Calculated properties

zinc-blende mercury selenide [F-43m, #216], mercury-site cobalt, 12.5% Co / MS-B86bl / computed highest occupied to lowest unoccupied eigenvalue gap: 0.000 eV
tetragonal iridium aluminum oxide IrAlO4 [I41md, #109], neutral nitrogen in an interstitial position, 48-atom cell, from the pure elements / PET-MAD-S 1.6 (machine-learned potential) (remark: doubtful) / formation energy E_f: 3.90 eV
monoclinic indium gallium sulfide InGa3S4 [Cm, #8] / rev-vdW-DF2 / Hill-averaged shear modulus G_H: 19.17 GPa / E_Hill: 48.02 GPa / highest Gamma-point phonon wavenumber of the calculated cell: 347.2 cm-1 / E_mix (ref. GaS and InS, both R-3m): 18.99 meV/atom / polycrystalline Poisson's ratio ν (Hill average): 0.253
tetragonal Y-Cu-Bi compound YCuBi2(100) surface [P4/nmm, #129], 9.0 Å film / r2SCAN / density of states N(E) averaged over approximately E_F ± 0.2 eV: 0.420 states/eV per atom
VHfTaO6 [P42nm], (100) surface, 7.1 Å film / PBEsol / density of states N(E) averaged over approximately E_F ± 0.2 eV: 0.336 states/eV per atom / spin polarization near E_F: 99.86 % / maximum spin magnetic moment on a single atom: 1.720 Bohr magnetons
orthorhombic zinc metasilicate (ZnSiO3) [Pnc2, #30], (010) surface plane, 7.2 Å film / optB88-vdW / electron affinity: 3.72 eV
orthorhombic titanium indium oxide Ti3InO [Cmcm, #63] / r2SCAN / formation energy per atom: -1.29 eV per atom
trigonal Mg2CaP2O8 [P-3, #147] / HISS / computed band-gap energy: 7.81 eV